{"compound": "monoclinic NaBiS₂", "space_group": "C2/m", "method": "DFT-PBEsol", "configurational energy (I41/amd ordering taken as zero) [meV per atom]": -21.45}